Crystal	Space group	System	Method	Remark	Result
tetragonal MoPt7	I4/mmm	neutral platinum on the molybdenum site, Pt-rich case, periodic cell with 40 atoms	HSE06	doubtful: it includes the strain energy of another functional's geometry	E_f -1.03 eV
MnFe6Pt3Ni4	P4mm	-	PBEsol	-	C13 164.3 GPa; C33 301.8 GPa; C44 128.9 GPa; max. atomic spin moment ms 3.229 μB; Voigt-Reuss-Hill Poisson ratio ν_VRH 0.291
orthorhombic SrO4Cl2	Ccce	-	rev-vdW-DF2	-	electron effective mass m* 0.72 m0
MgSnN2	-	(100) slab, t_film ≈ 9 Å, surface ∥ parent {10-10}_hex, Si replacing the outermost Sn	HSE06	-	electron affinity (EA) 3.55 eV
NiAg2Cu4	R3m	(11-20) surface, 5.3 Å film	r2SCAN	-	work function φ 4.29 eV
tetragonal Ti8Co7Ir	I4/mmm	-	HSE06	-	calculated energy band gap 0.00 eV
orthorhombic SrMgGe3(001) slab	Cmcm	4.0 Å thin film	PBEsol	-	calculated energy band gap 0.00 eV
W2N3	-	C substituting for N (3-fold site) in a sheet, 1 in 21	r2SCAN	-	density of electronic states g(E) within roughly 0.4 eV on either side of the Fermi level 0.354 states/eV per atom
RhIn4	P4/mmm	(001) surface, 6.0 Å film	TASK	-	density of electronic states g(E) within roughly 0.2 eV on either side of the Fermi level 0.874 states/eV per atom
orthorhombic TiW2NbO8(010) slab	Cmm2	6.9 Å thin film	HSE06	-	density of electronic states g(E) within roughly 0.2 eV on either side of the Fermi level 0.262 states/eV per atom
hexagonal Ca3PdAl3Ge2	P-62m	-	LDA	-	calculated energy band gap 0.00 eV
monoclinic Ti6CN3	P21/m	-	r2SCAN+rVV10	doubtful: it includes the strain energy of another functional's geometry	formation energy per atom -1.48 eV per atom
monoclinic Ag5Cu3	C2/m	cobalt substituting for copper (12-fold site), 1 out of 9	HSE06	doubtful	density of electronic states g(E) within roughly 0.4 eV on either side of the Fermi level 0.218 states/eV per atom
tetragonal Cu3SbSe4	I-42m	molybdenum substituting for antimony, 1 out of 4	LDA	doubtful: the average over energy may be far from the value at the Fermi level itself, and can even change the other way	density of electronic states g(E) within roughly 0.4 eV on either side of the Fermi level 0.353 states/eV per atom
tetragonal Nb3Al2(100) slab	P4/mbm	17.4 Å thin film	AM05	-	density of electronic states g(E) within roughly 0.2 eV on either side of the Fermi level 0.634 states/eV per atom
Y2FeGa6	-	(111) film, about 15 Å thick (on the ordered crystal's own axes), with Zn for the outermost Ga	SOGGA	-	net magnetic moment μ 0.21 μB/atom
A15 Nb3Al	Pm-3n	magnesium substituting for niobium, 1 out of 24	rev-vdW-DF2	-	density of electronic states g(E) within roughly 0.4 eV on either side of the Fermi level 1.067 states/eV per atom
rhombohedral MgLu2Ni9	R3m	-	r2SCAN	-	volume 13.2 Å^3/atom
orthorhombic NiV2O6(010) slab	Amm2	10.7 Å thin film	r2SCAN+rVV10	-	surface energy per unit area 0.63 J/m²
tetragonal ScCuOS(101) slab	P4/nmm	16.5 Å thin film	r2SCAN	-	surface energy per unit area 0.33 J/m²
monoclinic Al3GaC3	Pm	-	PBEsol	doubtful: it relaxed to a cell whose proportions differ from the given one's by over 8%	lowest photon energy hν with α ≥ 10 μm⁻¹ 3.160 eV; reflectance at 589 nm 28.63 %; index of refraction at 589 nm 3.302; imaginary part of the refractive index at 589 nm 0.017; index of refraction at 193 nm 2.409; imaginary part of the refractive index at 193 nm 2.174
ZnSnSb2	I-42d	Cr substituting for Sn, 1 in 8	r2SCAN	doubtful: the k-mesh, or the interpolation on it, may be too coarse	cell length a 6.326 angstrom; lattice constant c 12.46 angstrom
monoclinic Rb3NbSeSTe2	Cm	-	PET-OMat-S (machine-learned potential)	-	formation energy per atom -1.00 eV per atom
trigonal In4Ga2AsSb5	P3m1	lead substituting for indium (site 2 of 4), 1 out of 12	vdW-DF3-opt1	doubtful	energy of substitution 0.83 eV